Calculated properties

| formula | symmetry | functional | result |
|---|---|---|---|
| orthorhombic YMnAl | No. 62 | r2SCAN | electric field gradient Vzz at Al 1.07 ×10²¹ V/m²; EFG asymmetry parameter η at the Al site 0.71; magnitude of the Al quadrupole coupling constant 3.79 MHz; highest NQR transition frequency for Al 1.05 MHz |
| trigonal Y3Pt9GaB2 | No. 164 | r2SCAN | electric field gradient Vzz at Ga -10.2 ×10²¹ V/m²; EFG asymmetry parameter η at the Ga site 0.00; magnitude of the Ga quadrupole coupling constant 42.0 MHz; highest NQR transition frequency for Ga 21.0 MHz; electric field gradient Vzz at B -0.23 ×10²¹ V/m²; EFG asymmetry parameter η at the B site 0.00 |
| La3CuGa3Ge2 | P-62m | r2SCAN | electric field gradient Vzz at Ge -14.9 ×10²¹ V/m²; EFG asymmetry parameter η at the Ge site 0.00; magnitude of the Ge quadrupole coupling constant 70.7 MHz; highest NQR transition frequency for Ge 11.8 MHz |
| Sc11Rh4Al9 | Cmmm | r2SCAN | electric field gradient Vzz at Rh 12.9 ×10²¹ V/m²; EFG asymmetry parameter η at the Rh site 0.78 |
| monoclinic CoIrBi6 | No. 12 | r2SCAN+rVV10 | electric field gradient Vzz at Co 0.82 ×10²¹ V/m²; EFG asymmetry parameter η at the Co site 0.91; magnitude of the Co quadrupole coupling constant 8.34 MHz; highest NQR transition frequency for Co 1.63 MHz |
| cubic Ba2IrTaO6 | No. 225 | r2SCAN | electric field gradient Vzz at Ba 0.00 ×10²¹ V/m²; electric field gradient Vzz at Ir 0.00 ×10²¹ V/m²; electric field gradient Vzz at Ta 0.00 ×10²¹ V/m²; electric field gradient Vzz at O 8.52 ×10²¹ V/m²; EFG asymmetry parameter η at the O site 0.00; magnitude of the O quadrupole coupling constant 5.28 MHz |
| trigonal Y3TeI7 | No. 156 | r2SCAN+rVV10 | electric field gradient Vzz at Y 0.25 ×10²¹ V/m²; EFG asymmetry parameter η at the Y site 0.05; electric field gradient Vzz at Te 1.86 ×10²¹ V/m²; EFG asymmetry parameter η at the Te site 0.00 |
| tetragonal Zr3Pd12Al | No. 123 | r2SCAN | electric field gradient Vzz at Al -0.11 ×10²¹ V/m²; EFG asymmetry parameter η at the Al site 0.00; magnitude of the Al quadrupole coupling constant 0.385 MHz; highest NQR transition frequency for Al 0.116 MHz |